Simulation summary

r2SCAN+U shifted to the HSE06 gap run on SrLa2Cr2O7 (space group I4/mmm) finished: refractive index at 589 nm (E ⊥ c) = 2.15, refractive index along the c axis at 589 nm = 2.20
DFT-r2SCAN run on Y3Mg3RhPd2 (space group P-62m) finished: ρλ product along the least favorable axis = 29.9 ×10⁻¹⁶ Ω m²
DFT-r2SCAN run on Au3Hf4Mo (space group P4/mmm) finished: calculated electronic band gap Eg with SOC included = 0.00 eV
r2SCAN+rVV10 shifted to the HSE06 gap run on BaSn2GeBr8 (space group P2/m) finished: RI (long-wavelength limit) = 2.24, ion-clamped dielectric constant = 5.02, 589 nm refractive index = 2.43, double refraction at long wavelengths = 0.062, optical birefringence at 589 nm = 0.128, energy at which direct absorption first reaches 1 per micrometre = 2.83 eV